Computed values

With r2SCAN, we obtain for hexagonal BO9Sm3W [P63] an electron band mass of 3.10 m0. Calculations on tetragonal GaMg [I41/a] with r2SCAN yield an energy width ΔE of the hyperbolic window of 0.00 eV and an average imaginary part of the interband relative permittivity (800–2500 nm) of 56. Calculations on rhombohedral CuMg [R-3m] with r2SCAN yield a NN Cu–Cu separation of 2.54 angstrom and a minimum Mg–Cu interatomic distance of 2.56 angstrom. With r2SCAN, we obtain for hexagonal Ag2YZn3 [P6/mmm] a principal component of the electric field gradient at the yttrium site of 4.68 ×10²¹ V/m², an Y quadrupolar asymmetry parameter ηQ of 0.00, a principal component of the electric field gradient at the silver site of -5.29 ×10²¹ V/m², an Ag quadrupolar asymmetry parameter ηQ of 0.00, a principal component of the electric field gradient at the zinc site of -3.14 ×10²¹ V/m² and a Zn quadrupolar asymmetry parameter ηQ of 0.68. Calculations on Cu2MnPaO6 [P1] with r2SCAN yield an average manganese spin moment with its induced spin polarisation included of 3.92 μB. Calculations on BiCdO2I [P21/m] with r2SCAN+rVV10 yield a cell volume per atom of 21.9 Å³/atom. Calculations on tetragonal MnTe2Zn [P-4m2] with r2SCAN+rVV10 yield an average Bader volume per Zn atom of 16.9 Å^3, an average Bader volume per Mn atom of 17.0 Å^3 and an average Bader volume per Te atom of 41.9 Å^3. With r2SCAN+rVV10, we obtain for monoclinic CdNa2PuSe4 [P2/m] a DOS effective mass md* of the conduction band of 8.5 m0, an effective DOS Nc (T = 300 K) of 6.2e+20 per cm³, a splitting between the lowest CB and the next like-spin CB of 0.00 eV, a mh of 1.1 m0, a mdh* of 1.5 m0 and a valence band effective density of states Nv at 300 K of 4.5e+19 per cm³. Calculations on tetragonal Hg2Na3 [P42/mnm] with r2SCAN yield a DOS at EF of 0.35 per eV per atom. Calculations on rhombohedral Ga2La2Zn15 [R-3m] with r2SCAN yield an optical absorption per unit volume of a small spherical particle in water between 400 and 700 nm of 8.7 μm²/μm³ and an optical absorption per unit volume of a small spherical particle in water between 700 and 1350 nm of 3.2 μm²/μm³. With r2SCAN+rVV10, we obtain for rhombohedral B2O6TiTl2 [R-3m] a cell volume per atom of 13.2 Å³/atom. Calculations on cubic K4NbO12U3 [Im-3m] with r2SCAN+U yield a ⟨q_Bader⟩(K) of 0.85 e, a ⟨q_Bader⟩(U) of 2.84 e, a ⟨q_Bader⟩(Nb) of 2.88 e and a ⟨q_Bader⟩(O) of -1.23 e. With r2SCAN+rVV10, we obtain for monoclinic C11H15NO2 [P21] a ΔEf of -0.22 eV per atom. With r2SCAN, we obtain for monoclinic AlHfZn11 [C2/m] a C11 of 155 GPa, a C12 of 71.4 GPa, a C13 of 74.6 GPa, a C22 of 184 GPa, a C23 of 72.9 GPa and a C33 of 185 GPa. With r2SCAN, we obtain for YSc2IO8 [Cmmm] a 2p orbital population per O atom (occupied states) of 5.0 and a normalized first moment of the occupied O 2p projected density of states about the VBM of -2.34 eV. With r2SCAN+rVV10, we obtain for InAtBr [Cm] a ΔEf of -0.64 eV per atom.